DFT results

According to HSE06 on r2SCAN geometries, a Zn atom (neighbours O at 1.87, 1.96 and 1.98 Å; nearest metal In at 3.19 Å; 2.28 Å from the defect) at an O vacancy (charge +2; the missing O was bonded to 2 In and 2 Zn; nearest metals Zn at 2.3 Å, In at 2.3 Å, In at 2.4 Å, Zn at 2.9 Å and Zn at 3.2 Å) in amorphous phase of In-Ga-Zn-O with 1:1:2 cation stoichiometry (remark: such values missed their lab check; a learned potential made the glass; includes a lasting rearrangement of the glass) has a quadrupole coupling C_Q of ⁶⁷Zn of 49.8 MHz and a field-gradient asymmetry η of 0.63.